Computed values

According to rev-vdW-DF2, MeNH2 adsorbed on bare Rh(111) (undissociated, 1.01 molecules/nm²) has a shortest adsorbate–surface N–Rh distance of 2.14 Å.